With HISS, we obtain for the orthorhombic MoSiZr(100) surface (#62) (slab thickness = 3.5 Å) (remark: doubtful: it includes the strain energy of another functional's geometry) a surface energy of 2.99 J/m².
With LDA, we obtain for the rhombohedral Cu$_{4}$Mg$_{3}$Zr(10$\bar{1}$0) surface (#166) (slab thickness = 5.1 Å) (remark: doubtful: the cells may differ in a second way, such as a distortion that only some of them made, so their differences needn't come from the stated change) a density of states within about 0.2 eV of the Fermi level of 0.648 states/eV per atom.
Calculations on the hexagonal Fr$_{3}$IO(10$\bar{1}$0) surface (#194) (slab thickness = 7.0 Å) with HSE06 (remark: doubtful: it includes the strain energy of another functional's geometry) yield a surface energy of 0.06 J/m².
With HSE06, we obtain for the tetragonal Fe$_{5}$Ni$_{3}$PdPt(110) surface (#99) (slab thickness = 5.5 Å) a computed band gap of 0.00 eV.
With r2SCAN, we obtain for tetragonal Ca$_{2}$Cu$_{4}$Ge$_{3}$Zn (#115) a density of states within about 0.4 eV of the Fermi level of 0.373 states/eV per atom.
Calculations on La4Ni3CO7 (Cmme) (close pair) with PBEsol+DMFT yield a largest lasting moment of a d shell in the paramagnet of 0.655 μB and a largest instantaneous moment of a d shell of 1.126 μB.
With PET-OMat-S (machine-learned potential), we obtain for rhombohedral Cu$_{3}$Pt$_{5}$ (#166) a shear modulus (Hill average) of 72.78 GPa, a Young's modulus (Hill average) of 196.4 GPa, an elastic constant C11 of 343.1 GPa, an elastic constant C12 of 159.9 GPa, an elastic constant C13 of 156.7 GPa and an elastic constant C33 of 325.4 GPa.
With LDA, we obtain for 1T-Se$_{2}$Ti (#164) a density of states within about 0.4 eV of the Fermi level of 0.367 states/eV per atom.